DFT results

Formula	System	Method	Remark	Result
amorphous SiO2 with 4.1 OH per nm²	reaction O-H* + ZrCp(NMe2)3 → O-Zr(C5H5)(NMe2)2* + HNMe2 (ZrCp(NMe2)3 = (cyclopentadienyl)tris(dimethylamido)zirconium) at a full inhibitor layer of (dimethylamino)trimethylsilane (bound by SiMe3(NMe2) + H* → SiC3H9* + C2H7N; 2.8 per nm²), less one molecule per cell,, 1.45 nm² cell	r²SCAN+rVV10	an unconfirmed saddle; one patch of a glass that a learned potential made; the slab has a lower form	H–N distance between the reacting atoms in the transition state 1.26 Å; Zr–O distance between the reacting atoms in the transition state 3.87 Å; O–H distance between the reacting atoms in the transition state 1.25 Å; Zr–N distance between the reacting atoms in the transition state 2.23 Å
bare Ru(0001)	reaction [C7H7N]H* + Hf(NMe2)4 → [C7H7N]Hf(NMe2)3* + HNMe2 (Hf(NMe2)4 = tetrakis(dimethylamido)hafnium) at a full inhibitor layer of p-toluidine (bound by toluidine → C7H8N* + ½ H2; 1.9 per nm²), 1.57 nm² cell	r²SCAN+rVV10	-	smaller reactive H-N separation at the transition state 1.20 Å; larger reactive H-N separation at the transition state 1.42 Å; smaller reactive Hf-N separation at the transition state 2.19 Å; larger reactive Hf-N separation at the transition state 3.76 Å
Si(100)-2×1 fully covered by H–Si–Si–NH2 dimers with the same orientation along the row	reaction N-H* + Hf(NMe2)4 → N-Hf(NMe2)3* + HNMe2 (Hf(NMe2)4 = tetrakis(dimethylamido)hafnium) at a full inhibitor layer of butanethiol (bound by BuSH + NH2* → C4H9S* + NH3; 3.4 per nm²), less one molecule per cell,, 1.18 nm² supercell	r²SCAN+rVV10	an unconfirmed saddle	smaller reactive H-N separation at the transition state 1.26 Å; larger reactive H-N separation at the transition state 1.33 Å; smaller reactive Hf-N separation at the transition state 2.24 Å; larger reactive Hf-N separation at the transition state 2.60 Å
a-Si3N4 with an areal density of 4.3 per nm² for NH2 and 4.3 per nm² for NH	reaction [C2H4S2]H* + Hf(NMe2)4 → [C2H4S2]Hf(NMe2)3* + HNMe2 (Hf(NMe2)4 = tetrakis(dimethylamido)hafnium) at a full inhibitor layer of 1,2-ethanedithiol (bound by ethanedithiol + NH2* → C2H5S2* + NH3; 3.4 per nm²), less one molecule per cell,, 1.16 nm² supercell	r²SCAN+rVV10	one patch of a glass that a learned potential made; the reference layer relaxed to a lower form; the slab has a lower form	H–N distance between the reacting atoms in the transition state 1.55 Å; Hf–S distance between the reacting atoms in the transition state 3.02 Å; S–H distance between the reacting atoms in the transition state 1.49 Å; Hf–N distance between the reacting atoms in the transition state 2.11 Å
clean, unfunctionalized surface of amorphous HfO2	reaction [C6H5N]H* + Hf(NMe2)4 → [C6H5N]Hf(NMe2)3* + HNMe2 (Hf(NMe2)4 = tetrakis(dimethylamido)hafnium) at a full inhibitor layer of aniline (bound by aniline → C6H6N* + H*; 1.7 per nm²), 1.19 nm² supercell	r²SCAN+rVV10	one patch of a glass that a learned potential made	smaller reactive H-N separation at the transition state 1.28 Å; larger reactive H-N separation at the transition state 1.37 Å; smaller reactive Hf-N separation at the transition state 2.28 Å; larger reactive Hf-N separation at the transition state 2.38 Å
hydroxylated hexagonal La2O3(0001) (10.0 OH/nm²)	reaction [C6H5N]H* + Hf(NMe2)4 → [C6H5N]Hf(NMe2)3* + HNMe2 (Hf(NMe2)4 = tetrakis(dimethylamido)hafnium) at a full inhibitor layer of aniline (bound by aniline + OH* → C6H6N* + H2O; 3.3 per nm²), 1.20 nm² supercell	r²SCAN+rVV10	an unconfirmed saddle; other bonds change too; the slab has a lower form; the surface has many forms, and lower ones may exist	smaller reactive H-N separation at the transition state 1.27 Å; larger reactive H-N separation at the transition state 1.38 Å; smaller reactive Hf-N separation at the transition state 2.19 Å; larger reactive Hf-N separation at the transition state 3.90 Å
clean W(110)	reaction [C6H5N]H* + Hf(NMe2)4 → [C6H5N]Hf(NMe2)3* + HNMe2 (Hf(NMe2)4 = tetrakis(dimethylamido)hafnium) at a full inhibitor layer of aniline (bound by aniline → C6H6N* + ½ H2; 2.7 per nm²), 1.48 nm² supercell	r²SCAN+rVV10	-	smaller reactive H-N separation at the transition state 1.25 Å; larger reactive H-N separation at the transition state 1.40 Å; smaller reactive Hf-N separation at the transition state 2.35 Å; larger reactive Hf-N separation at the transition state 2.36 Å